First-principles data

Rb<sub>2</sub>Ba<sub>3</sub>I<sub>8</sub> (No. 12) by r²SCAN+U ΔSCF, scaled to measurement → estimated energy of Ce³⁺'s lowest 4f-5d absorption 3.19 eV
TaReO6 (P21/m) by r²SCAN+rVV10 → calculated least direct gap 1.39 eV
V<sub>5</sub>C<sub>2</sub> (No. 12) by r2SCAN meta-GGA → density 5.85 g/cm³, energy above competing phases 53 meV/atom, cohesive energy 5.93 eV/atom, states at Fermi level 0.52 per eV per atom
Ga<sub>2</sub>SiSe (No. 122), (1 1 0) facet by r²SCAN+rVV10 → ionization potential 5.2 eV
La<sub>3</sub>Pd<sub>4</sub>Ge<sub>4</sub> (No. 71), V<sub>La</sub>[0] defect by r2SCAN meta-GGA → change of the net moment by a vacancy 0.00 μB
perovskite YTiO<sub>3</sub> (No. 62) by r²SCAN+U → density 5.28 g/cm³, energy above competing phases -42 meV/atom
ScHfN (No. 156) by r2SCAN meta-GGA → formation energy -1.4 eV per atom
PaAg2 (P6/mmm), (10-11) surface by r²SCAN+rVV10 → work function 3.7 eV
SrTiSi<sub>2</sub>O<sub>7</sub> (No. 14) by r²SCAN+rVV10 → formation energy -3.3 eV per atom
orthorhombic-I ZrO<sub>2</sub> by r²SCAN0 → net magnetic moment 0.0 μB per atom
IrZn<sub>16</sub>Sn<sub>15</sub>As<sub>24</sub>N<sub>8</sub> (No. 1), (0 1 0) facet by r2SCAN meta-GGA → surface energy 0.7 J/m²
CaSb4Te7 (P-3m1) by HSE06 hybrid DFT → calculated least direct gap 0.76 eV, calculated band gap with spin-orbit coupling 0.35 eV
NiAgIn4 (P4/mmm) by r2SCAN meta-GGA → formation energy -0.1 eV per atom
TlSnS<sub>3</sub> (No. 2) by r2SCAN meta-GGA → bulk modulus 21 GPa
InSeS (No. 14), (1 0 0) facet by r²SCAN+rVV10 → semilocal ionisation energy 5.70 eV, semilocal electron affinity 4.75 eV
Mn<sub>3</sub>Co<sub>4</sub>Ge (No. 229), (1 1 0) facet by r2SCAN meta-GGA → surface energy 2.2 J/m²
SmAuPb (No. 186) by r2SCAN meta-GGA → formation energy -0.8 eV per atom
La<sub>2</sub>IrO<sub>6</sub> (No. 19), V<sub>O</sub>[0] defect, O-rich limit by r2SCAN meta-GGA → formation energy 1.9 eV
D022 TiAl<sub>3</sub>, (1 1 2) facet, slab: large by RPBE → adsorption energy of CO by RPBE -1.31 eV
Sm<sub>2</sub>Au<sub>2</sub>Cd (No. 127) by r²SCAN+rVV10 → bulk modulus 87 GPa
HfSn<sub>2</sub>O<sub>6</sub> (No. 58) by DFT (PBEsol) → net magnetic moment 0.0 μB per atom
IrSi<sub>3</sub>P<sub>3</sub> (No. 1) by r²SCAN+rVV10 → formation energy -0.4 eV per atom
Ta<sub>2</sub>PdSe<sub>4</sub>S<sub>2</sub> (No. 12) by r²SCAN+rVV10 → density 7.37 g/cm³, energy above competing phases 6 meV/atom, cohesive energy 5.08 eV/atom, states at Fermi level 0.16 per eV per atom
MnPd4 (I4/m) by r2SCAN meta-GGA → energy of the cheapest swap of two unlike atoms 0.20 eV
La<sub>2</sub>CoO<sub>4</sub> (No. 138) by HSE06 hybrid DFT → calculated least direct gap 2.93 eV, calculated band gap with spin-orbit coupling 2.89 eV
Tl2BaO2 (R-3m) by r²SCAN+U+rVV10 → formation energy -1.6 eV per atom
Ce<sub>2</sub>ZnSb<sub>4</sub> (No. 115) by r²SCAN+rVV10 → density 7.18 g/cm³, energy above competing phases -40 meV/atom, cohesive energy 3.94 eV/atom, states at Fermi level 0.47 per eV per atom
Fe9Co7 (Pm-3m), (110) surface by r2SCAN meta-GGA → adsorption energy of O by r2SCAN -1.08 eV
InMo<sub>3</sub>Te<sub>3</sub> (No. 176) by r2SCAN meta-GGA → elongation of the equilibrium shape 8, flatness of the equilibrium shape 1, mean surface energy of the equilibrium shape 0.15 J/m², formation energy of a 5 nm particle -0.248 eV per atom, sphericity of the equilibrium shape 0.63
TlPb4Se5 (I4/mmm), (001) surface by r2SCAN meta-GGA → adsorption energy of whole CO2 in r2SCAN -0.15 eV
WMo (No. 227) by r2SCAN meta-GGA → bulk modulus 297 GPa
Mg15TiSi8O32 (R-3m) by r²SCAN0 (remark: the magnetic order is undecided) → net magnetic moment 0.0 μB per atom